Calculated properties

[r²SCAN+rVV10] hydrogen substituted on the oxygen site at the 180° domain wall on (010) in ferroelectric Pca2_1 HfO2, q = +1, O site (CN 3), defect at frac. coords. (0.25, 0.75, 0.25) of the nonpolar parent, Pbca-type DW with tetragonal mode flipped and polar layers in register, DW area 53 Å²/defect: d_min(H) at the lowest-energy domain-wall site = 2.10 Å, Bader atomic charge of H in the minimum-energy configuration at the domain wall = -0.65 e, shortest hydrogen bond in the energetically preferred domain = 2.10 Å, Bader charge on H in the energetically favoured domain = -0.65 e
[HSE06 on r²SCAN geometries] gallium zinc oxide (amorphous, 1 Ga per 1 Zn), O atom (neighbours Ga at 1.90 Å (which has 4 O), Ga at 1.91 Å (4 O), Ga at 1.94 Å (3 O); 5.8 Å from the defect) at an O vacancy holding one H (charge 0; as H on metal; the missing O was bonded to 1 Ga and 3 Zn; nearest metals Zn at 2.0 Å, Zn at 2.0 Å, Ga at 2.0 Å, Zn at 2.1 Å and Zn at 3.6 Å) (remark: a learned potential made the glass; this form is never the stable one in HSE06): s-orbital spin population in the atom's PAW sphere = 0.009 electrons, np↑ − np↓ within the atomic PAW sphere = 0.037 electrons
[transition-state theory on optB88-vdW//r²SCAN+rVV10] bare Pt(111), reaction Ru(chd)(CO)3 → C9H7O3Ru* + H* (by C-H scission; Ru(chd)(CO)3 = tricarbonyl(1,3-cyclohexadiene)ruthenium), 1.07 nm² cell, gas at 10 Pa (remark: r2SCAN+rVV10 missed its lab check on sticking probabilities; its electronic state is in doubt; with estimated vibrations): log10 of the fraction of impinging molecules that react at 250 °C = 0.0
[r²SCAN + Boltzmann transport with a constant mean free path] Ni3Si (trinickel silicide) in Pm-3m, DFT-r2SCAN optimised crystal structure (remark: not checked against measurements): transverse orbital magnetoresistance Δρ/ρ at Bλ = 100 T nm (averaged over three axes) = 0.70 %, transverse orbital magnetoresistance Δρ/ρ at Bλ = 1000 T nm (averaged over three axes) = 32 %, ordinary (orbital) longitudinal magnetoresistance averaged over three axes at a field–mean-free-path product of 100 T nm = 0.080 %, ordinary (orbital) longitudinal magnetoresistance averaged over three axes at a field–mean-free-path product of 1000 T nm = 1.6 %
[r²SCAN+rVV10//rev-vdW-DF2] CHCHCHCHC* dissociation to CCHCHCHC* + H* at the (10-15) surface of ruthenium (remark: the same calculation in rev-vdW-DF2 missed its lab check): activation energy from the adsorbed reactant = 0.06 eV
[r²SCAN + Boltzmann transport (3- and 4-phonon and isotope scattering)] ZnInGaO4 (indium gallium zinc oxide) in R3m, modeled as an ordered crystal, orientational average (remark: not checked against measurements; the real, disordered material conducts heat much less well): lattice contribution to thermal conductivity at 300 K including boundary scattering with Lb = 20 nm = 5.77 W/(m K), lattice contribution to thermal conductivity at 300 K including boundary scattering with Lb = 100 nm = 10.4 W/(m K), lattice contribution to thermal conductivity at 300 K including boundary scattering with Lb = 1000 nm = 17.7 W/(m K)
[rev-vdW-DF2] an adlayer of C6H6 on Si-terminated C54-TiSi2(111), 1.82 nm² cell (remark: not checked against measurements; at best metastable in rev-vdW-DF2; lies above a mixture of thinner and denser layers in rev-vdW-DF2): average adsorption energy per adsorbate at a coverage of 2.8 nm⁻² (negative if bound) = -0.23 eV
[r²SCAN] Ni substituting for Si at the coincidence interface of Si-terminated NiSi2(111) with Ti-terminated TiN(111), antisite on the Si sublattice at 2.6 Å from the interfacial plane, 0.88 nm² per antisite, 7:12 supercell matching, rotation 10.9°, in-plane strain in TiN of -2.8% and -2.8% (remark: not checked against measurements; an idealized interface, with no sites tried inside the TiN): E_seg relative to a substitutional site in bulk NiSi2 (negative if bound) = 0.35 eV
[r²SCAN+rVV10] otherwise H-covered Si(110), reaction GeH3* + H* → GeH2* + H2(g) (elimination from an adsorbed fragment; the group's H leaves with the other site's H) at two bonded surface atoms (Ge-GeH3 and Ge-H), 1.25 nm² cell: zero-point energy correction to the activation energy = -0.09 eV
[r²SCAN + Boltzmann transport with a constant mean free path] LuPd2Si in Pnma, r2SCAN-optimized geometry, lattice parameters a > b > c (remark: this method missed its lab check; the bands' parts of the mean Hall coefficient nearly cancel, so unequal scattering could change even its sign; so anisotropic that a polycrystal's value can lie far from the mean): 295 K ordinary Hall coeff. (low field, B along a, − for electrons, + for holes) = -3.48 ×10⁻¹⁰ m³/C, low-field Hall coefficient R0 for H ∥ b at T = 295 K = -3.69 ×10⁻¹⁰ m³/C, ordinary weak-field Hall coefficient at 295 K with the field along the c axis (negative for electron-like carriers) = -6.70 ×10⁻¹⁰ m³/C, 295 K ordinary Hall coeff. (low field, avg. over directions, − for electrons, + for holes) = -4.62 ×10⁻¹⁰ m³/C
[PBEsol] Pd at the Cu(111)/α-quartz SiO2(0001) coincidence interface with O-terminated SiO2, solute coverage 1 atom per 0.66 nm², 4:1 coincidence cell, 0° rotation, SiO2 strained 2.8% and 2.8% (remark: the same calculation in r2SCAN missed its lab check; an idealized interface, with no sites tried inside the SiO2; the fracture surfaces are metastable; the conductor would break within itself first; the bare oxygen-rich face may have a lower form): Rice-Wang change in cleavage work per impurity atom (negative when embrittling), impurity left on the Cu side of the cleaved interface = -0.25 eV
[PBEsol] RuAl (ruthenium aluminide) in Pm-3m, step along [1-10] on the (110) surface, unreconstructed monolayer-high step on vicinal (3 3 -1) with 8.9 Å wide terraces, second most favorable edge termination in PBEsol at the midpoint of the chemical potential range, 7-fold Ru as its least coordinated atom, Al-deficient by 0.5 atoms per step repeat compared with bulk plus terraces: reduction in step energy per period due to relaxation = 297 meV, number of extra broken bonds per step period relative to the terraces (3.09 Å cutoff) = 4, periodicity L along the step direction = 4.21 Å, ledge height = 2.11 Å